Mo<sub>3</sub>Al<sub>4</sub>B<sub>2</sub> [P2/c, #13] / r²SCAN / formation enthalpy -0.4 eV atom⁻¹
Cu<sub>2</sub>Se [P42<sub>1</sub>2, #90] / r2SCAN+rVV10 / formation enthalpy -0.1 eV atom⁻¹; vs experimental value: Cu2Se (phase not stated): formation enthalpy -59.4 kJ/mol (298 K)